DFT results

crystal  symmetry  case  method  remark  E_f [eV]
CaLa₃Ti₄O₁₂  Pm  neutral O-site vacancy (VO) (site 6 of 8), 40-atom cell, μi = μi(pure element)  vdW-DF-C09  doubtful: it includes the strain energy of another functional's geometry  6.84